The etch step *PH + HCl(g) → Cl (on 2 In) + *PH-H (HCl splitting its H-Cl bond) on InP(100)-(2×2), ending in P dimers with one H each (1.39 nm² cell) was studied in r2SCAN+rVV10, where its length of the new P-H bond in the product equals 1.42 Å.

Within transition-state theory on r2SCAN+rVV10, the reaction Si-O + CH3OH → Si-OCH3 + H-O of one molecule with one Si-O bond in non-crystalline HfSiO4 (single site chosen for a low-energy product: bond length 1.59 Å, Si under attack bound to 4 O, departing O bound to 1 Si and 1 Hf with a bond angle of 103°) (remark: not checked against measurements; a learned potential made the glass; other bonds change too; the search is unsure in glasses with a metal; leaves out any barrier to the bond's final parting; no tunnelling or back reaction) is found to have a log10 of the rate per bond in s⁻¹ (in equilibrium with the gas at 1 bar, 400 °C) of -2.0 and a log10 of the rate per bond in s⁻¹ (in equilibrium with the gas at 1 bar, 900 °C) of 0.4.

Within r2SCAN+rVV10//rev-vdW-DF2, CH3NCH2 adsorbed on Si-terminated Mo3Si(110) precovered with 11.8 Si per nm² (1.35 nm² cell) (remark: the same calculation in rev-vdW-DF2 missed its lab check on clean surfaces) is found to have an adsorption energy (negative if bound) of -2.21 eV and a change in adsorption energy from the clean surface (positive if weaker) of -0.47 eV.

gaseous BMe2(OMe) (name: methoxydimethylborane) was studied in G0W0@ωB97X-D3(BJ)//ωB97X-D3(BJ) (remark: not checked against measurements), where its binding energy of occupied level 12 (counted from the highest, with levels of like energy grouped) equals 22.0 eV, its binding energy of occupied level 13 (counted from the highest, with levels of like energy grouped) equals 22.7 eV, its binding energy of occupied level 14 (counted from the highest, with levels of like energy grouped) equals 23.1 eV and its binding energy of occupied level 15 (counted from the highest, with levels of like energy grouped) equals 31.7 eV.

Within ωB97X-D3(BJ), gaseous AlH(GeH2CH3)(CH3) is found to have a dipole moment of 1.39 D.

Within PBEsol at r2SCAN's lattice, the B-Zr pair (B_Al–Zr_Al) in aluminum nitride (AlN) (charge -1, Cs symmetry, local vibrational mode: the 2nd highest of 2) (remark: may lie within the host's longitudinal optical band) is found to have a harmonic wavenumber of 939 cm-1.

Within r2SCAN, N diffusion along the coincidence interface of Rh(111) with N-terminated TiN(111) (periodic interface cell with 16:13 surface cells, 13.9° between the lattices, TiN strain -0.4% × -0.4%) (remark: this method missed its lab check; an idealized interface) is found to have an activation energy including any defect formation (along [-101]) of 1.23 eV, an activation energy including any defect formation (along [1-21]) of 1.23 eV, an activation energy in the easiest direction minus the bulk's of -0.01 eV and an activation energy in the easiest direction minus the bulk's, plus the segregation energy of -0.45 eV.

Within r2SCAN with HSE06 band edges, Hf-site Ag (Ag_Hf) in ordered Hf0.5Zr0.5O2 (space group #65) (remark: less sure for a partly filled d or f shell; the host's gap may be too narrow) is found to have a transition level above valence band (+1/0) of 0.93 eV, a transition level below conduction band (+1/0) of 4.37 eV, a transition level above valence band (0/-1) of 1.18 eV, a transition level below conduction band (0/-1) of 4.12 eV, a transition level above valence band (-1/-2) of 1.88 eV and a transition level below conduction band (-1/-2) of 3.42 eV.

Within BEEF-vdW on rev-vdW-DF2 geometries, an ordered monolayer of the carboxylic acid C8H8O2 (R-COOH → RCOO* + ½ H2, R = benzyl) on (110) face of bare molybdenum (4.77 molecules/nm², 2 per cell) (remark: not checked against measurements) is found to have a work function of the uncoated surface of 4.78 eV.

Within LAK on r2SCAN geometries, an O atom (neighbours Zn at 1.97 Å (which has 4 O), In at 2.09 Å (6 O), In at 2.22 Å (4 O), In at 2.33 Å (6 O); 3.73 Å from the defect) at an O vacancy holding one H (charge -1; as H on metal; the missing O was bonded to 3 In and 1 Ga; nearest metals In at 2.0 Å, Ga at 2.1 Å, In at 2.2 Å, In at 2.2 Å and Zn at 3.3 Å) in amorphous phase of In-Ga-Zn-O with 3:1:2 cation stoichiometry (remark: such values missed their lab check; a learned potential made the glass; it may ionize in a larger cell; metals trap two of the electrons, and in HSE06 such forms are almost never as stable as charge +1) is found to have a quadrupole coupling C_Q of ¹⁷O of 2.67 MHz and a field-gradient asymmetry η of 0.55.

an extra Pt atom in amorphous HfO2 (charge +3, mean over cells' lowest sites) was studied in r2SCAN (remark: this method missed its lab check; a learned potential made the glass), where its distance from Pt to its nearest atom equals 1.97 Å.

Within ωB97M-V/SMD//B3LYP-D4, the second transition state in the aqueous cleavage of the In-O bond of In(OH)2(H2O)-OZn(OH)(H2O)2 (a cluster model of an oxide of In, Ga, Zn or Sn, such as IGZO or ITO) by HF with H3O⁺ (3 further explicit waters, etchant at 1 mol/L, its parts already together, a path on which the metal first binds the new group; at this point: In-O breaks and H transfer) is found to have a In-O Wiberg bond order (bond to the leaving group) of 0.15, an intrinsic atomic orbital charge on the central In of 1.61 e and an intrinsic atomic orbital charge on the leaving O of -0.89 e.

Within r2SCAN+rVV10, SiH3(NMe2) adsorbed on β-Si3N4(10-10) with 4.5 NH2 and 4.5 NH per nm² (coverage 0.76 per nm², intact) is found to have a deformation energy of the surface of 0.02 eV, a deformation energy of the adsorbate of 0.03 eV, an interaction energy of the deformed adsorbate and surface of -0.58 eV and a nonlocal dispersion term of the adsorption energy of -0.31 eV.

gaseous Co(allyl)(CO) (name: (allyl)(carbonyl)cobalt) was studied in G0W0@ωB97X-D3(BJ)//ωB97X-D3(BJ) (remark: not checked against measurements), where its binding energy of occupied level 7 (counted from the highest, with levels of like energy grouped) equals 9.9 eV, its binding energy of occupied level 8 (counted from the highest, with levels of like energy grouped) equals 10.3 eV, its binding energy of occupied level 9 (counted from the highest, with levels of like energy grouped) equals 11.5 eV, its binding energy of occupied level 10 (counted from the highest, with levels of like energy grouped) equals 11.6 eV, its binding energy of occupied level 11 (counted from the highest, with levels of like energy grouped) equals 13.1 eV and its binding energy of occupied level 12 (counted from the highest, with levels of like energy grouped) equals 13.1 eV.

The etch step HCl(g) → Cl (on 1 Ti) + H (on 1 O), with the surface's Ti-O parted (HCl splitting its H-Cl bond, starting over Ti and O) on bare anatase TiO2(001) (1.28 nm² cell) was studied in rev-vdW-DF2//r2SCAN+rVV10 (remark: not checked against measurements; the surface is metastable, as it has a lower form), where its reaction energy (from the separated reactants to the product) equals -1.98 eV.

Within HSE06 ΔSCF on r2SCAN+rVV10 geometries, a surface Si atom (bonded to O and 2 Si, and to O of the adsorbate; 1.4 Å below the adsorbate-free surface's top heavy atom) beside reacted HCHO (inserted into a surface Si-Si bond) on Si(100)(2×1) with 0.5 ML OH and 0.5 ML H paired on each dimer, with OH confined to one side of the row (surface coverage 0.85 nm⁻²) (remark: the surface is metastable, as it has a lower form; other products may be lower) is found to have a core-level Si 2p3/2 binding energy (from the vacuum level of the adsorbate-free surface, calibrated to one measured line) of 105.34 eV and a core-level Si 2p3/2 binding-energy shift (relative to the substrate's own line) of 1.66 eV.